Q: What does r²SCAN+rVV10 give for Sn4TiS4Se6 (P3m1) (+2.25% biaxial strain in the (0001) plane)?
A: The calculated E_g is 0.46 eV.

Q: What does B1WC give for Mg3PI3 (Pm)?
A: The calculated E_g is 3.26 eV.

Q: What does HSE06 give for V2CuGa (Pmmm)?
A: The calculated E_g is 0.00 eV.

Q: What does HSE06 give for AgTaCl6 (R-3) (-0.75% biaxial strain in the (0001) plane)?
A: The calculated E_g is 3.33 eV.

Q: What does HSE12s give for CoNiAs (P-62m)?
A: The calculated E_g is 0.00 eV.

Task: estimate the TASK result for gallium orthoarsenate (I-4).
Answer: calculated E_g 5.68 eV

Q: What does GLLB-SC give for Be3ZnSeTe3 (Pm)?
A: The calculated E_g is 2.42 eV.

Q: What does HSE06 give for CoCu2In2 (P3m1)?
A: The calculated E_g is 0.00 eV.

Q: What does HSE06 give for HfMoSe4 (C2/m)?
A: The calculated E_g is 0.00 eV.

Q: What does HSE06 give for Cu3Te2 (P4mm)?
A: The calculated E_g is 0.00 eV.

Q: What does r2SCAN give for SrMg4Sc (F-43m) (+2.4% uniaxial strain along [110], other dimensions held)?
A: The calculated E_g is 0.00 eV.

Task: estimate the SCAN+rVV10 result for Pt6AuSb (Fm-3m).
Answer: calculated E_g 0.00 eV